{"compound": "Bi3Se2S", "space_group": "P-3m1", "method": "GGA-PBE", "remark": "doubtful", "electronic DOS in a window of about ±0.2 eV centered on the Fermi energy [states/eV per atom]": 0.472}
{"compound": "rhombohedral Ni₂SeTe", "space_group": "No. 160", "system": "2D sheet, 3L", "method": "optB88-vdW", "electronic DOS in a window of about ±0.2 eV centered on the Fermi energy [states/eV per atom]": 0.765}
{"compound": "rhombohedral PbSnGeTe₄", "space_group": "No. 160", "system": "2D sheet, thickness 1 layer", "method": "rev-vdW-DF2", "electronic DOS in a window of about ±0.2 eV centered on the Fermi energy [states/eV per atom]": 0.582}
{"compound": "marcasite-type copper diselenide (100)", "system": "film thickness 7.5 Å", "method": "r2SCAN+rVV10", "electronic DOS in a window of about ±0.2 eV centered on the Fermi energy [states/eV per atom]": 0.590}
{"compound": "orthorhombic ScTaPt₂ (010)", "space_group": "No. 38", "system": "film thickness 7.3 Å", "method": "GGA-PBEsol", "electronic DOS in a window of about ±0.2 eV centered on the Fermi energy [states/eV per atom]": 0.683}
{"compound": "CsCl-type FeCo (110)", "system": "film thickness 8.0 Å", "method": "DFT-LDA", "electronic DOS in a window of about ±0.2 eV centered on the Fermi energy [states/eV per atom]": 0.692, "spin polarization near the Fermi level [%]": -62.96, "maximum local spin moment [Bohr magnetons]": 2.984}
{"compound": "rhombohedral SbTiO₃ (112̄0)", "space_group": "No. 160", "system": "film thickness 5.6 Å", "method": "DFT-LDA", "electronic DOS in a window of about ±0.2 eV centered on the Fermi energy [states/eV per atom]": 0.637, "maximum local spin moment [Bohr magnetons]": 0.000}
{"compound": "rhombohedral VTaC₂ (112̄0)", "space_group": "No. 166", "system": "film thickness 7.7 Å", "method": "GGA-PBE", "electronic DOS in a window of about ±0.2 eV centered on the Fermi energy [states/eV per atom]": 0.645}
{"compound": "hexagonal close-packed ruthenium (101̄0)", "system": "film thickness 7.1 Å", "method": "DFT-LDA", "electronic DOS in a window of about ±0.2 eV centered on the Fermi energy [states/eV per atom]": 1.446}
{"compound": "tetragonal PtCoGeSi (110)", "space_group": "No. 99", "system": "film thickness 4.6 Å", "method": "vdW-DF-C09", "electronic DOS in a window of about ±0.2 eV centered on the Fermi energy [states/eV per atom]": 0.835}
{"compound": "monoclinic Zr₃TaSe₈", "space_group": "No. 10", "system": "2D sheet, 2L", "method": "optB88-vdW", "electronic DOS in a window of about ±0.2 eV centered on the Fermi energy [states/eV per atom]": 0.306}
{"compound": "Al", "system": "(111) film, about 9 Å thick", "method": "GGA-PBEsol", "electronic DOS in a window of about ±0.2 eV centered on the Fermi energy [states/eV per atom]": 0.459}
{"compound": "fluorite-type cobalt disilicide", "method": "WC", "electronic DOS in a window of about ±0.2 eV centered on the Fermi energy [states/eV per atom]": 0.339, "⟨vF⟩ [10⁵ m/s]": 7.525}
{"compound": "alpha-iron (001)", "system": "film thickness 14.2 Å", "method": "RPBE", "electronic DOS in a window of about ±0.2 eV centered on the Fermi energy [states/eV per atom]": 1.010, "spin polarization near the Fermi level [%]": -4.15, "maximum local spin moment [Bohr magnetons]": 3.132}
{"compound": "orthorhombic Ti₂VCN₂ (010)", "space_group": "No. 71", "system": "film thickness 4.2 Å", "method": "DFT-LDA", "electronic DOS in a window of about ±0.2 eV centered on the Fermi energy [states/eV per atom]": 0.493}
{"compound": "ZrTiSe2Te2", "space_group": "Pm", "system": "sheet, 1 layer", "method": "r2SCAN meta-GGA", "remark": "doubtful", "electronic DOS in a window of about ±0.2 eV centered on the Fermi energy [states/eV per atom]": 0.255}
{"compound": "RuCo₂", "system": "(100) thin film, t_film ≈ 9 Å, surface ∥ parent {10-12}_hex, Ir replacing the outermost Co", "method": "GGA-PBEsol", "electronic DOS in a window of about ±0.2 eV centered on the Fermi energy [states/eV per atom]": 1.407, "spin polarization near the Fermi level [%]": -8.74, "maximum local spin moment [Bohr magnetons]": 1.475}
{"compound": "PtZnAl4", "system": "(100) film, about 9 Å thick", "method": "DFT-LDA", "electronic DOS in a window of about ±0.2 eV centered on the Fermi energy [states/eV per atom]": 0.407}
{"compound": "vulcanite (copper monotelluride)", "space_group": "No. 59", "system": "2D sheet, thickness 1 layer", "method": "r2SCAN+D4", "remark": "doubtful", "electronic DOS in a window of about ±0.2 eV centered on the Fermi energy [states/eV per atom]": 0.311}
{"compound": "tetragonal MoCrAl (110)", "space_group": "No. 107", "system": "film thickness 8.8 Å", "method": "GGA-PBE", "remark": "doubtful", "electronic DOS in a window of about ±0.2 eV centered on the Fermi energy [states/eV per atom]": 0.800}
{"compound": "alpha-zirconium monosilicide", "space_group": "No. 62", "method": "PW91", "electronic DOS in a window of about ±0.2 eV centered on the Fermi energy [states/eV per atom]": 0.259}
{"compound": "tetragonal Zr₂Ir (101)", "space_group": "No. 140", "system": "film thickness 10.6 Å", "method": "r2SCAN meta-GGA", "electronic DOS in a window of about ±0.2 eV centered on the Fermi energy [states/eV per atom]": 1.014}
{"compound": "orthorhombic V₃Ga (vanadium-gallium)", "space_group": "No. 65", "system": "(010) face, film thickness 4.2 Å", "method": "r2SCAN+rVV10", "electronic DOS in a window of about ±0.2 eV centered on the Fermi energy [states/eV per atom]": 0.982}
{"compound": "monoclinic Nb₂W₃Mo₂ (100)", "space_group": "No. 12", "system": "film thickness 4.9 Å", "method": "GGA-PBEsol", "electronic DOS in a window of about ±0.2 eV centered on the Fermi energy [states/eV per atom]": 1.351}
{"compound": "orthorhombic CuAl₂ (copper dialuminide)", "space_group": "No. 65", "system": "(010) face, film thickness 11.6 Å", "method": "DFT-LDA", "electronic DOS in a window of about ±0.2 eV centered on the Fermi energy [states/eV per atom]": 0.366}
{"compound": "α-silver(II) fluoride", "system": "2D sheet, thickness 1 layer", "method": "rev-vdW-DF2", "electronic DOS in a window of about ±0.2 eV centered on the Fermi energy [states/eV per atom]": 0.843}
{"compound": "hexagonal CsTaTe₃ (101̄0)", "space_group": "No. 194", "system": "film thickness 20.7 Å", "method": "WC", "electronic DOS in a window of about ±0.2 eV centered on the Fermi energy [states/eV per atom]": 0.410}
{"compound": "PdSb2", "space_group": "Pa-3", "system": "(001) surface, 6.6 Å film", "method": "GGA-PBE", "remark": "doubtful", "electronic DOS in a window of about ±0.2 eV centered on the Fermi energy [states/eV per atom]": 0.304}
{"compound": "Sn (tin)", "system": "(110) thin film, ~10 Å thick", "method": "GGA-PBEsol", "remark": "doubtful", "electronic DOS in a window of about ±0.2 eV centered on the Fermi energy [states/eV per atom]": 0.619}
{"compound": "rock-salt hafnium nitride (001)", "space_group": "No. 225", "system": "film thickness 9.0 Å", "method": "GGA-PBEsol", "electronic DOS in a window of about ±0.2 eV centered on the Fermi energy [states/eV per atom]": 0.435}
{"compound": "mackinawite (FeS)", "space_group": "P4/nmm", "system": "sheet, 3 layers", "method": "rVV10", "remark": "doubtful", "electronic DOS in a window of about ±0.2 eV centered on the Fermi energy [states/eV per atom]": 0.532}
{"compound": "orthorhombic TiNbO₄ (100)", "space_group": "No. 65", "system": "film thickness 6.6 Å", "method": "GGA-PBEsol", "electronic DOS in a window of about ±0.2 eV centered on the Fermi energy [states/eV per atom]": 0.441}